crystal; symmetry; case; theory; remark; result
reactant complex of the gas-phase reaction HfCp2Cl2 + HOSiH2OSiH2OH → Hf(OSiH2OSiH2OH)CpCl2 + CpH; -; "singlet; path: direct proton transfer from the second OH; second reactant: a molecular model of a pair of neighbouring silanols; surface modeled: silica"; PBE0-D3(BJ)//ωB97X-D3(BJ); not checked against measurements; ΔH(298 K) relative to separated reactants -49.3 kJ/mol
atomic F adsorbed on Ru/Si-terminated CsCl-type RuSi(110); -; -; detailed balance with unit sticking on rev-vdW-DF2; this method missed its lab check on binding energies; "desorption rate constant at 200 °C, log10(k/s⁻¹) -35.1; desorption rate constant at 300 °C, log10(k/s⁻¹) -26.4; desorption rate constant at 400 °C, log10(k/s⁻¹) -20.4"
reaction Ti(CH3)2Cp2* → Ti(CH2)(CH3)Cp2* + H* on Al-terminated Al3Ti(110); -; -; harmonic transition-state theory on optB88-vdW//rev-vdW-DF2; "the same calculation in rev-vdW-DF2 missed its lab check on barriers; it probably has a faster way to split"; "log10 of the rate constant of the forward reaction in s⁻¹ at 200 °C 1.6; log10 of the rate constant of the forward reaction in s⁻¹ at 300 °C 3.5; log10 of the rate constant of the forward reaction in s⁻¹ at 400 °C 4.9; log10 of the reverse reaction rate per site in s⁻¹ at unit coverages and 300 °C 1.9; log10 of the fraction of gas-phase collisions with the surface that lead to reaction at 300 °C -7.8"
N dangling bond (backed by three Ga) with added H near the interface of SiO2 on the polar faces of GaN; -; distance from interface 2 1.1 Å, within GaN, (000-1) N-face in contact with SiO2; r2SCAN; "one site in one model; a lower structure may be missing; not checked against measurements"; energy change upon passivation, with atoms supplied by or released as H2 molecules and the Fermi energy at the center of the GaN bandgap (negative when exothermic) -2.51 eV
TaSi2; P6222; Na_Ta; PBEsol on r²SCAN geometries; not checked against measurements; Na impurity formation energy, referenced to bulk Na and bulk Ta 3.84 eV
α-cristobalite SiO2(101) with 4.9 single silanols per nm²; -; etch step (*O)3Si(CH3) + HCl(g) → (*O)2SiCl(CH3) + *OH (HCl breaking the Si-O back bond), 1.63 nm² cell; transition-state theory on HSE06-D3(BJ)//r²SCAN+rVV10 with a CCSD(T) cluster correction; r2SCAN+rVV10 missed its lab check on barriers; "log10 reaction rate (s⁻¹ per free site, from gas, 1 Torr, 25 °C) -25.3; log10 reaction rate (s⁻¹ per free site, from gas, 1 Torr, 250 °C) -13.5; log10 reaction rate (s⁻¹ per free site, from gas, 1 Torr, 600 °C) -7.2; log10(k/s⁻¹) for barrier crossing from the adsorbed state at 25 °C -22.6; log10(k/s⁻¹) for barrier crossing from the adsorbed state at 250 °C -7.9; log10(k/s⁻¹) for barrier crossing from the adsorbed state at 600 °C -0.1"
single Ir atom on free-standing graphene with a V_C monovacancy, 4% biaxial tensile strain; -; -; rev-vdW-DF2 on r²SCAN+rVV10 geometries; "not checked against measurements; leaving the opening costs more"; through-plane migration barrier across the sheet from the landing site 1.65 eV
atomic chlorine on an amorphous HfO2 surface with 6.7 OH groups per nm²; -; adsorbate surface density 0.84 × 10¹⁸ m⁻²; RPBE-D3//r²SCAN+rVV10; "not checked against measurements; one small patch, and a learned potential made the glass"; "E_slab+ads − E_slab − E_ads,free -1.36 eV; adsorption energy with respect to 1/2 Cl2(g) -0.07 eV"